Formula, System, Method, Remark, "log10(net TOF / s⁻¹) at 250 °C, without competing reactions", "log10(net TOF / s⁻¹) at 400 °C, without competing reactions", "log10(net TOF / s⁻¹) at 550 °C, without competing reactions"
amorphous SiO2 with 4.1×10¹⁴ OH/cm², "reaction O-H* + MoO2Cl2 → O-MoO2Cl* + HCl at a full inhibitor layer of 1,3-dimethylimidazol-2-ylidene (bound by IMe + H* → C5H9N2*; 0.7 per nm²), 10 Pa gas pressure, 1.45 nm² cell", transition-state theory on ωB97M-V//r²SCAN+rVV10, not checked against measurements; includes a rearrangement of the surface; one patch of a glass that a learned potential made; the slab has a lower form; with estimated vibrations, 0.3, 1.1, 0.8